HSE06@PBE gives monoclinic Mo<sub>4</sub>Te<sub>3</sub>S<sub>5</sub> (space group Cm, No. 8) (-1.5% (100) biaxial strain, out-of-plane dimension fixed) a theoretical band gap of 0.82 eV.
GGA-PBEsol gives monoclinic Ni<sub>3</sub>Co<sub>2</sub>Fe<sub>5</sub> (space group P2/m, No. 10) (uniaxial strain ε = +2% along [010]) a magnetic moment of 1.77 μB/atom.
GGA-PBE gives monoclinic GeSiO<sub>4</sub> (space group C2, No. 5) a density of 2.798 g/cm³, a mean distance to the nearest neighbour of 1.683 Å, a lattice constant a of 9.009 Å, a lattice constant b of 5.108 Å, a lattice constant c of 8.497 Å and a β of the conventional cell of 90.96 °.
GGA-PBE predicts that monoclinic Al<sub>3</sub>Y<sub>2</sub>Sc<sub>3</sub>N<sub>8</sub> (space group Cm, No. 8) ((010)-plane biaxial strain: -2.4%) has a volume of 11.3 Å³/atom.
Stillinger-Weber (force field) predicts that orthorhombic HgCd<sub>3</sub>STe<sub>3</sub> (space group Ima2, No. 46) has a shear modulus (Hill average) of 21.26 GPa, a Young's modulus (Hill average) of 55.37 GPa, a highest zone-centre vibration of the computed cell of 331.4 cm⁻¹, an energy relative to the R3m order of 0.192 meV/atom, a Poisson's ratio (Hill average) of 0.302 and a longitudinal speed of sound in a polycrystal of 3.455 km/s.
PET-MAD-S 1.6 (machine-learned potential) predicts that tetragonal VTa<sub>3</sub>S<sub>10</sub> (space group P-4, No. 81) (remark: without LO-TO splitting) has a highest zone-center phonon of 485 cm-1.
GGA-PBEsol predicts that InGa2AlP4 (space group Cm) (+4.5% shear strain between [010] and [001]) has a theoretical smallest direct gap of 0.964 eV.
r2SCAN meta-GGA gives monoclinic PdPt<sub>3</sub>Ge<sub>2</sub>Si<sub>2</sub> (space group Pm, No. 6) ((010)-plane biaxial strain: +0.75%) a longest distance from Pt to its first shell of neighbours of 3.126 Å and a strain normal to the (010) plane of -0.837 %.
GGA-PBEsol gives monoclinic AlGa<sub>6</sub>InN<sub>8</sub> (space group Cm, No. 8) (uniaxial strain ε = +1.5% along [100]) an electron effective mass of 0.16 m_e.
MACE-MPA-0 (machine-learned potential) predicts that tetragonal NbBiCa<sub>2</sub>O<sub>6</sub> (space group P4/mmm, No. 123) (remark: without LO-TO splitting) has a highest zone-center phonon of 687 cm-1.
PBE+D3(BJ) predicts that TlHg3O2 (space group Pmma) has a formation energy of -0.04 eV/atom.
GGA-PBE predicts that Sr2HfTiO6 (space group I4/m) (-1.5% biaxial strain in the (001) plane) (remark: doubtful) has a hole mass (harmonic mean over directions) of 1.950 m_e.
GGA-PBEsol gives tetragonal K<sub>2</sub>Si<sub>2</sub>O<sub>5</sub> (space group I4<sub>1</sub>/a, No. 88) a lattice constant a of 12.38 Å, a lattice constant c of 7.691 Å, a density of 2.417 g/cm³, a mean distance to the nearest neighbour of 1.825 Å, a shortest distance from K to its first shell of neighbours of 2.574 Å and a longest distance from K to its first shell of neighbours of 2.611 Å. Experimentally, K2Si2O5 (phase not stated) has a density of 2.5 g/cm³.
r2SCAN meta-GGA gives monoclinic SnHg<sub>4</sub>GeSe<sub>8</sub> (space group C2, No. 5) (uniaxial strain ε = +2.4% along [010]) a volume of 28.4 Å³/atom.
vdW-DF gives rhombohedral NiCdTe<sub>2</sub> (space group R-3m, No. 166) (same cell size and shape as MnNiTe<sub>2</sub>) a density of states within about 0.2 eV of the Fermi level of 0.625 states/eV per atom and a mean Fermi velocity of 5.457 10⁵ m/s.
GW (G0W0 from PBE) gives Sb2SSeTe (space group R3m) (+1.5% biaxial strain parallel to (0001), zero out-of-plane strain) a theoretical band gap of 0.62 eV.